DFT results

Mg3PtGa3 (C2/m); r2SCAN; colour CIELAB (L*): 84; colour CIELAB (a*): 4; colour CIELAB (b*): 0.00; colour CIELAB (C*): 4
TlInMo₂O₈ (Pnma); r2SCAN; distance to the next valence band: 0.04 eV
Na2Mn(PO4)F (P21/c); r²SCAN+U; electron mass (along b): 0.48 m_e; electron mass (normal to the ab plane): 0.52 m_e; electron mass (along a): 0.53 m_e
Cu₂Au₃Zn₃ (P6̄2m); r2SCAN; interband ε2 (0.5 eV): 100; interband ε2 (0.75 eV): 52; interband ε2 (1 eV): 30; interband ε2 (1.25 eV): 20; interband ε2 (1.5 eV): 11; interband ε2 (2 eV): 10
ordered PdGe₀.₅Si₀.₅ (Pmc2₁); r2SCAN; electrons per atom (filled shells, Pd 4d): 9.2; band centre from the Fermi level (filled shells, Pd 4d): -4.33 eV; electrons per atom (filled shells, Ge 4s): 1.5; band centre from the Fermi level (filled shells, Ge 4s): -9.16 eV; electrons per atom (filled shells, Ge 4p): 2.7; band centre from the Fermi level (filled shells, Ge 4p): -4.23 eV
LaYIn (I4mm); r2SCAN; mean Bader basin volume (La): 32.8 Å³; mean Bader basin volume (Y): 24.0 Å³; mean Bader basin volume (In): 38.4 Å³
Ca₃MgSi₂O₈ (P2₁/c); r2SCAN; bulk modulus: 111 GPa
Hf₃Mn₃Ge₂Si (P6̄2m); r2SCAN; mean interband ε2 from 800 to 2500 nm: 31
TaRhIr (P6₃/mmc); r2SCAN; resistivity times mean free path along worst axis: 20.6 ×10⁻¹⁶ Ω m²
SrCoRuAs₂ (I4̄m2); r2SCAN; electrons per atom (filled shells, Co 3d): 8.0; band centre from the Fermi level (filled shells, Co 3d): -1.75 eV; electrons per atom (filled shells, Ru 4d): 7.4; band centre from the Fermi level (filled shells, Ru 4d): -2.97 eV; electrons per atom (filled shells, As 4s): 1.7; band centre from the Fermi level (filled shells, As 4s): -12.03 eV
Nb₅GaSi₂ (I4/mcm); r2SCAN; mean Bader basin volume (Nb): 15.4 Å³; mean Bader basin volume (Ga): 16.0 Å³; mean Bader basin volume (Si): 18.7 Å³
LaMg₃Pd₂ (C2/m); r2SCAN; states at the Fermi level per eV per atom of its element (La 5d): 0.96; states at the Fermi level per eV per atom of its element (La 4f): 0.099; states at the Fermi level per eV per atom of its element (Pd 4d): 0.12
Zr3Ga (Pm-3n); r2SCAN; interband ε2 (0.5 eV): 113; interband ε2 (0.75 eV): 78; interband ε2 (1 eV): 45; interband ε2 (1.25 eV): 44; interband ε2 (1.5 eV): 31; interband ε2 (2 eV): 23
Ba₂PdSn (R3m); r²SCAN+rVV10; plasma frequency: 2.49 eV; rms Fermi velocity: 4.31 ×10⁵ m/s; resistivity times mean free path: 37.3 ×10⁻¹⁶ Ω m²; lowest plasma frequency: 1.57 eV; highest plasma frequency: 2.84 eV; resistivity times mean free path along best axis: 30.0 ×10⁻¹⁶ Ω m²
Y2Ge5 (Pmmn); r2SCAN; unscreened plasma energy of free electrons: 4.95 eV; least unscreened plasma energy over polarisations: 1.65 eV; lowest plasmon: 16.31 eV; plasmonic quality −ε1/ε2 at 633 nm: 0.40; sunlight absorbed by an opaque piece: 37 %; daylight through a 10 nm film: 29 %
YbOs₂Al₁₀ (Cmcm); r2SCAN; reflectance (450 nm): 58 %; reflectance (550 nm): 55 %; reflectance (633 nm): 52 %; reflectance (650 nm): 52 %